{"formula": "TiCuSb(11-20) surface", "sg": "P63/mmc", "case": "t_film = 9.0 Å", "xc": "MACE-MPA-0 (machine-learned potential)", "surface formation energy [J/m2]": 0.74}
{"formula": "indium nitride(11-20) surface", "case": "t_film = 3.6 Å", "xc": "SevenNet-l3i5 (machine-learned potential)", "surface formation energy [J/m2]": 1.00}